Simulation summary

SiBrCl3 adsorbed on Si-terminated ZrSi2(021) (axes c < a < b) by optB88-vdW//rev-vdW-DF2 (remark: the same calculation in rev-vdW-DF2 missed its lab check on binding energies) -> ΔG_ads (harmonic approximation, 200 °C, 10 Pa) 0.75 eV, ΔG_ads (harmonic approximation, 300 °C, 10 Pa) 0.99 eV, ΔG_ads (harmonic approximation, 400 °C, 10 Pa) 1.24 eV
iPr-dad adsorbed on Si-terminated NiSi2(111), iPr-dad: 1,4-diisopropyl-1,4-diazabutadiene by rev-vdW-DF2 (remark: this method missed its lab check on binding energies) -> ΔG_ads (harmonic approximation, 200 °C, 10 Pa) -1.14 eV, ΔG_ads (harmonic approximation, 300 °C, 10 Pa) -0.84 eV, ΔG_ads (harmonic approximation, 400 °C, 10 Pa) -0.53 eV
CO adsorbed on the Al/Co-terminated CoAl(110) surface by rev-vdW-DF2 (remark: this method missed its lab check on binding energies) -> ΔG_ads (harmonic approximation, 200 °C, 10 Pa) -1.13 eV, ΔG_ads (harmonic approximation, 300 °C, 10 Pa) -0.90 eV, ΔG_ads (harmonic approximation, 400 °C, 10 Pa) -0.67 eV
SiCl3F on Si-terminated tetragonal WSi2(112) by optB88-vdW//rev-vdW-DF2 (remark: the same calculation in rev-vdW-DF2 missed its lab check on binding energies) -> ΔG_ads (harmonic approximation, 200 °C, 10 Pa) 0.71 eV, ΔG_ads (harmonic approximation, 300 °C, 10 Pa) 0.95 eV, ΔG_ads (harmonic approximation, 400 °C, 10 Pa) 1.18 eV
C2H4* on Rh(111) by r2SCAN+rVV10//rev-vdW-DF2 (remark: the same calculation in rev-vdW-DF2 missed its lab check on binding energies; the slab's lower magnetic state isn't used) -> ΔG_ads (harmonic approximation, 200 °C, 10 Pa) -0.33 eV, ΔG_ads (harmonic approximation, 300 °C, 10 Pa) -0.09 eV, ΔG_ads (harmonic approximation, 400 °C, 10 Pa) 0.14 eV
Al(CH3CH(CH2)CH3)Cl2 fragment on the aluminum-terminated Al3Ta(110) surface by optB88-vdW//rev-vdW-DF2 (remark: the same calculation in rev-vdW-DF2 missed its lab check on binding energies) -> ΔG_ads (harmonic approximation, 200 °C, 10 Pa) -0.77 eV, ΔG_ads (harmonic approximation, 300 °C, 10 Pa) -0.49 eV, ΔG_ads (harmonic approximation, 400 °C, 10 Pa) -0.20 eV
C6H6 on Si-terminated Mo5Si3(110) by r2SCAN+rVV10//rev-vdW-DF2 (remark: the same calculation in rev-vdW-DF2 missed its lab check on binding energies) -> ΔG_ads (harmonic approximation, 200 °C, 10 Pa) 0.65 eV, ΔG_ads (harmonic approximation, 300 °C, 10 Pa) 0.92 eV, ΔG_ads (harmonic approximation, 400 °C, 10 Pa) 1.19 eV
SiH4 on Ni-terminated delta-Ni2Si(100) (axes b < a < c) by RPBE//rev-vdW-DF2 (remark: the same calculation in rev-vdW-DF2 missed its lab check on binding energies) -> ΔG_ads (harmonic approximation, 200 °C, 10 Pa) 0.02 eV, ΔG_ads (harmonic approximation, 300 °C, 10 Pa) 0.25 eV, ΔG_ads (harmonic approximation, 400 °C, 10 Pa) 0.48 eV
SiCl2 adsorbed on Si/Ti-terminated C54-TiSi2(131) (axes a < b < c) by r2SCAN+rVV10//rev-vdW-DF2 (remark: the same calculation in rev-vdW-DF2 missed its lab check on binding energies; some starts fell apart, so it may be short-lived) -> ΔG_ads (harmonic approximation, 200 °C, 10 Pa) -2.52 eV, ΔG_ads (harmonic approximation, 300 °C, 10 Pa) -2.26 eV, ΔG_ads (harmonic approximation, 400 °C, 10 Pa) -2.00 eV
SiCl2 adsorbed on the Co/Si-terminated CoSi2(110) surface by rev-vdW-DF2 (remark: this method missed its lab check on binding energies) -> ΔG_ads (harmonic approximation, 200 °C, 10 Pa) -0.88 eV, ΔG_ads (harmonic approximation, 300 °C, 10 Pa) -0.62 eV, ΔG_ads (harmonic approximation, 400 °C, 10 Pa) -0.37 eV
NH3 adsorbed on the N/Ti-terminated TiN(100) surface by RPBE//rev-vdW-DF2 (remark: the same calculation in rev-vdW-DF2 missed its lab check on binding energies) -> ΔG_ads (harmonic approximation, 200 °C, 10 Pa) 0.74 eV, ΔG_ads (harmonic approximation, 300 °C, 10 Pa) 0.96 eV, ΔG_ads (harmonic approximation, 400 °C, 10 Pa) 1.17 eV
AlHBr2 adsorbed on the Al/Sc-terminated Al3Sc(111) surface by optB88-vdW//rev-vdW-DF2 (remark: the same calculation in rev-vdW-DF2 missed its lab check on binding energies; some starts fell apart, so it may be short-lived) -> ΔG_ads (harmonic approximation, 200 °C, 10 Pa) -0.67 eV, ΔG_ads (harmonic approximation, 300 °C, 10 Pa) -0.42 eV, ΔG_ads (harmonic approximation, 400 °C, 10 Pa) -0.18 eV
HCl* on Si-terminated PtSi(011) (setting with b < a < c) by r2SCAN+rVV10//rev-vdW-DF2 (remark: the same calculation in rev-vdW-DF2 missed its lab check on binding energies) -> ΔG_ads (harmonic approximation, 200 °C, 10 Pa) 0.70 eV, ΔG_ads (harmonic approximation, 300 °C, 10 Pa) 0.89 eV, ΔG_ads (harmonic approximation, 400 °C, 10 Pa) 1.08 eV
AlBr2Cl adsorbed on Al-terminated γ-TiAl(110) by optB88-vdW//rev-vdW-DF2 (remark: the same calculation in rev-vdW-DF2 missed its lab check on binding energies) -> ΔG_ads (harmonic approximation, 200 °C, 10 Pa) -0.74 eV, ΔG_ads (harmonic approximation, 300 °C, 10 Pa) -0.48 eV, ΔG_ads (harmonic approximation, 400 °C, 10 Pa) -0.22 eV
CH3NH2 on Si-terminated Mo3Si(110) by RPBE//rev-vdW-DF2 (remark: the same calculation in rev-vdW-DF2 missed its lab check on binding energies) -> ΔG_ads (harmonic approximation, 200 °C, 10 Pa) 0.68 eV, ΔG_ads (harmonic approximation, 300 °C, 10 Pa) 0.94 eV, ΔG_ads (harmonic approximation, 400 °C, 10 Pa) 1.19 eV
C2H2 adsorbed on Ru/Si-terminated CsCl-type RuSi(110) by rev-vdW-DF2 (remark: this method missed its lab check on binding energies) -> ΔG_ads (harmonic approximation, 200 °C, 10 Pa) -0.57 eV, ΔG_ads (harmonic approximation, 300 °C, 10 Pa) -0.31 eV, ΔG_ads (harmonic approximation, 400 °C, 10 Pa) -0.04 eV
C2H2* on Mo(321) by RPBE//rev-vdW-DF2 (remark: the same calculation in rev-vdW-DF2 missed its lab check on binding energies) -> ΔG_ads (harmonic approximation, 200 °C, 10 Pa) -1.92 eV, ΔG_ads (harmonic approximation, 300 °C, 10 Pa) -1.66 eV, ΔG_ads (harmonic approximation, 400 °C, 10 Pa) -1.40 eV
CH3CHNCH3 adsorbed on the Al/Ni-terminated NiAl(110) surface by rev-vdW-DF2 (remark: this method missed its lab check on binding energies) -> ΔG_ads (harmonic approximation, 200 °C, 10 Pa) 0.25 eV, ΔG_ads (harmonic approximation, 300 °C, 10 Pa) 0.48 eV, ΔG_ads (harmonic approximation, 400 °C, 10 Pa) 0.72 eV
SiI4 on Si-terminated TaSi2(10-12) by r2SCAN+rVV10//rev-vdW-DF2 (remark: the same calculation in rev-vdW-DF2 missed its lab check on binding energies; some starts fell apart, so it may be short-lived) -> ΔG_ads (harmonic approximation, 200 °C, 10 Pa) 0.56 eV, ΔG_ads (harmonic approximation, 300 °C, 10 Pa) 0.82 eV, ΔG_ads (harmonic approximation, 400 °C, 10 Pa) 1.08 eV
SiH3OCH(CH2N(CH3)2)(CH3) surface species on copper (111) by optB88-vdW//rev-vdW-DF2 (remark: the same calculation in rev-vdW-DF2 missed its lab check on binding energies; some starts fell apart, so it may be short-lived) -> ΔG_ads (harmonic approximation, 200 °C, 10 Pa) 0.46 eV, ΔG_ads (harmonic approximation, 300 °C, 10 Pa) 0.71 eV, ΔG_ads (harmonic approximation, 400 °C, 10 Pa) 0.96 eV
CH3* on Ru(0001) by rev-vdW-DF2 (remark: this method missed its lab check on binding energies) -> ΔG_ads (harmonic approximation, 200 °C, 10 Pa) -1.27 eV, ΔG_ads (harmonic approximation, 300 °C, 10 Pa) -1.02 eV, ΔG_ads (harmonic approximation, 400 °C, 10 Pa) -0.78 eV
Al(acac)(CH3)2 adsorbed on Al-terminated RuAl(100), acac: acetylacetonate by rev-vdW-DF2 (remark: this method missed its lab check on binding energies) -> ΔG_ads (harmonic approximation, 200 °C, 10 Pa) -1.07 eV, ΔG_ads (harmonic approximation, 300 °C, 10 Pa) -0.73 eV, ΔG_ads (harmonic approximation, 400 °C, 10 Pa) -0.40 eV
cod adsorbed on Ir(211), cod: 1,5-cyclooctadiene by RPBE//rev-vdW-DF2 (remark: the same calculation in rev-vdW-DF2 missed its lab check on binding energies) -> ΔG_ads (harmonic approximation, 200 °C, 10 Pa) -0.06 eV, ΔG_ads (harmonic approximation, 300 °C, 10 Pa) 0.24 eV, ΔG_ads (harmonic approximation, 400 °C, 10 Pa) 0.53 eV
SiI2 on Si-terminated tetragonal MoSi2(112) by rev-vdW-DF2 (remark: this method missed its lab check on binding energies; a pose with a barely broken bond is lower; some starts fell apart, so it may be short-lived) -> ΔG_ads (harmonic approximation, 200 °C, 10 Pa) -1.02 eV, ΔG_ads (harmonic approximation, 300 °C, 10 Pa) -0.75 eV, ΔG_ads (harmonic approximation, 400 °C, 10 Pa) -0.48 eV